DFT results

| Compound | Case | Functional | Remark | pre-recoil average Bader net charge of the hafnium atoms bonded to it [e] |
|---|---|---|---|---|
| amorphous HfO2 after 7.5 per nm² O-to-2 F replacements on the bare surface | recoil ejection of HfF5 from the surface, collective kick of the HfF5 unit (shared ligands in) along the surface normal, outward, 2 Hf–F and 4 F–Hf bonds to the surface, Hf at −1.82 Å relative to the highest atom, 1.19 nm² cell, 0 K | DFT (r2SCAN) | a learned potential made the glass | 2.73 |